HSE06 with spin–orbit coupling predicts that holes in NaP15 in P-1, no. 2 has a highest power factor over relaxation time (300 K) of 11 ×10¹⁰ W/(m K² s), a highest power factor over relaxation time (600 K) of 14 ×10¹⁰ W/(m K² s) and a highest power factor over relaxation time (900 K) of 18 ×10¹⁰ W/(m K² s).
r2SCAN and PBEsol+U predicts that ZrMnS3 in P2_1/m, no. 11 has a highest polar longitudinal frequency of 374 cm-1.
r²SCAN predicts that Pd3NiSi4 in P2_1/m, no. 11 has a mean phonon frequency (Ni) of 184 cm-1, a mean phonon frequency (Pd) of 144 cm-1 and a mean phonon frequency (Si) of 283 cm-1.
r2SCAN with spin–orbit coupling predicts that holes in Rb4H4Te2O10·10H2O in P-1, no. 2 (remark: The holes are so heavy that they may hop rather than move in bands, which the calculation assumes) has a Seebeck coefficient at 600 K (doping 1e+18 per cm³) of 806 μV/K, a Seebeck coefficient at 600 K (doping 1e+19 per cm³) of 608 μV/K, a Seebeck coefficient at 600 K (doping 1e+20 per cm³) of 410 μV/K and a Seebeck coefficient at 600 K (doping 1e+21 per cm³) of 212 μV/K.
r2SCAN+U predicts that MnCa3Sr4O8 in R-3m, no. 166 has a vibrational free energy (50 K) of 46 meV/atom, a vibrational free energy (100 K) of 44 meV/atom, a vibrational free energy (200 K) of 31 meV/atom, a vibrational free energy (298 K) of 10 meV/atom, a vibrational free energy (600 K) of -97 meV/atom and a vibrational free energy (1000 K) of -297 meV/atom.
r2SCAN+rVV10 gives ordered W0.5Mo0.5TeSe in P3m1, no. 156 a rms displacement along one axis at 0 K (W) of 0.029 Å, a rms displacement along one axis at 0 K (Mo) of 0.033 Å, a rms displacement along one axis at 0 K (Te) of 0.033 Å and a rms displacement along one axis at 0 K (Se) of 0.037 Å.
HSE06 with spin–orbit coupling gives electrons in Cs3As2Cl9 in P-3m1, no. 164 a Seebeck coefficient at 900 K (doping 1e+18 per cm³) of -707 μV/K, a Seebeck coefficient at 900 K (doping 1e+19 per cm³) of -509 μV/K, a Seebeck coefficient at 900 K (doping 1e+20 per cm³) of -311 μV/K and a Seebeck coefficient at 900 K (doping 1e+21 per cm³) of -117 μV/K.
r2SCAN with spin–orbit coupling gives HgCd3Se4 in P-43m (remark: The undoped crystal's own electrons and holes change the coefficient by 10 μV/K or more up to 10¹⁸ per cm³ at 600 K and up to 10¹⁹ at 900 K, and the second set's often at heavier doping and lower temperature too. Those values, of which some even have their sign reversed, hang on the gap, and on giving electrons and holes the same relaxation time. r2SCAN usually makes a gap too narrow. HSE06 gives these bands a gap of 0.94 eV) a undoped conductivity over relaxation time (300 K) of 8.9e-05 ×10¹⁸ per Ω m s, a undoped conductivity over relaxation time (600 K) of 0.031 ×10¹⁸ per Ω m s and a undoped conductivity over relaxation time (900 K) of 0.27 ×10¹⁸ per Ω m s.
r²SCAN gives Y5S7 in C2/m a phonon-limited resistivity at 300 K of 77.0 μΩ cm.
r²SCAN gives Bi2Si3O9 in P6_3/m, no. 176 a highest phonon frequency of 1101 cm-1, a highest longitudinal phonon frequency at gamma of 1101 cm-1, a mean phonon frequency of 456 cm-1, a Debye temperature of the mean phonon frequency of 874 K, a widest phonon gap of 138 cm-1 and a zero point energy of 84.7 meV/atom.
HSE06 with spin–orbit coupling predicts that holes in SrO2 in Pnma, no. 62 has a Seebeck coefficient at 900 K (doping 1e+18 per cm³) of 850 μV/K, a Seebeck coefficient at 900 K (doping 1e+20 per cm³) of 454 μV/K and a Seebeck coefficient at 900 K (doping 1e+21 per cm³) of 261 μV/K.
r²SCAN gives NbSb2 in C2/m (remark: may be too low, without LO-TO splitting) a highest phonon frequency of 245 cm-1.
r²SCAN predicts that cubic RuTe2 has a rms displacement along one axis (Ru, 0 K) of 3.1 pm, a rms displacement along one axis (Ru, 300 K) of 5.6 pm, a rms displacement along one axis (Te, 0 K) of 3.1 pm and a rms displacement along one axis (Te, 300 K) of 6.0 pm.
GGA-PBEsol predicts that Y3Ru4Si12 in Cmce has a highest phonon energy of 59 meV.
r²SCAN gives CuSmS2 in P2_1/c, no. 14 a mean on site force constant (Sm) of 124 N/m, a mean on site force constant (Cu) of 60 N/m and a mean on site force constant (S) of 118 N/m.
HSE gives Li2In2GeSe6 in Cc an electronic permittivity of 5.71, a refractive index of 2.39, a birefringence of 0.160, a reflectance below the gap of 0.168 and an electronic polarisability of 41.3 Å³ per formula unit.